crystal & symmetry & system & theory & remark & result \\
\hline
KYbSe$_2$ & #194 & - & DFT-r2SCAN & - & electron effective mass 0.52 electron masses \\
Nb6FeRh & Pm-3 & - & PET-OMat-S (machine-learned potential) & - & longitudinal speed of sound in a polycrystal 5.890 km/s; transverse speed of sound in a polycrystal 3.057 km/s; elastic Debye temperature 396.3 K \\
NiSi & Pmmn & - & optPBE-vdW & - & density of states within about 0.2 eV of the Fermi level 0.305 states/eV per atom; mean Fermi velocity 5.756 10⁵ m/s \\
Fe$_3$CoMn$_2$ & #12 & - & HSEsol & - & density of states within about 0.2 eV of the Fermi level 0.396 states/eV per atom; spin polarisation near the Fermi level -48.85 %; largest spin moment on one atom 3.519 μB \\
MgZrTe$_2$ & #194 & - & DFT-PBEsol & doubtful: the gap is so narrow that the bands may be inverted & hole mass (harmonic mean over directions) 0.791 m_e \\
Co$_2$NiPt$_2$ & #160 & - & EAM (force field) & doubtful: the cell is unstable against strain in DFT & bulk modulus 244 GPa \\
Pt$_4$GeTe$_5$ & #166 & - & DFT-r2SCAN & - & volume 22 Å³ per atom \\
SiSn & I-4 & +0.8% biaxial strain in the (001) plane & M05-2X & - & theoretical smallest direct gap 3.233 eV \\